Simulation summary

Compound, Space group, System, Method, Remark, E_surf [J/m²]
C4NbTa2Ti, "P4mm, tetragonal", "(110) slab, 4.4 Å thick", PBEsol, -, 2.00
PdPt3, "P63/mmc, hexagonal", "(0001) slab, 4.6 Å thick", r2SCAN+SOC, -, 1.48
ScMn2Ga4, I4/mmm, "(101) surface, 4.0 Å film", PBEsol, -, 1.56
TaWMo2P4, P3m1, "(11-20) surface, 8.1 Å film", r²SCAN, -, 2.58
As5Ga6P, "Cm, monoclinic", "(010) slab, 17.9 Å thick", PBEsol+D3(BJ), doubtful: it includes the strain energy of another functional's geometry, 0.99
N2Zr3, "R3m, rhombohedral", "(11-20) slab, 8.0 Å thick", PET-OMat-S (machine-learned potential), -, 1.85
P2ScZr, "R-3m, rhombohedral", "(11-20) slab, 9.2 Å thick", r2SCAN+SOC, doubtful: it includes the strain energy of another functional's geometry, 1.63
Ga4LaSc2, "Immm, orthorhombic", "(100) slab, 4.1 Å thick", PBEsol, -, 1.36
As2BaNa4, "R-3m, rhombohedral", "(11-20) slab, 12.5 Å thick", HSE06, -, 0.46
CaLa2Pt2, "P4/mbm, tetragonal", "(100) slab, 11.9 Å thick", HSE06, doubtful: it includes the strain energy of another functional's geometry, 0.93
WVO4, P-421m, "(100) surface, 9.4 Å film", PBEsol, doubtful: the cell isn't fully relaxed, 1.25
AlCu2Pt, "F-43m, cubic", "(110) slab, 8.4 Å thick", r²SCAN, -, 1.53
CoPdAu2Sn4, C2/m, "(010) surface, 10.3 Å film", BLYP, doubtful: it includes the strain energy of another functional's geometry, 0.44
Pd5Se2, C2/c, "(001) surface, 13.6 Å film", MACE-MPA-0 (machine-learned potential), -, 0.64
Ge2Pd3SiTi3, "P-62m, hexagonal", "(10-10) slab, 5.7 Å thick", SevenNet-l3i5 (machine-learned potential), -, 1.64
MoCr, Fd-3m, "(001) surface, 12.0 Å film", PET-OMat-S+D3(BJ) (machine-learned potential), -, 3.88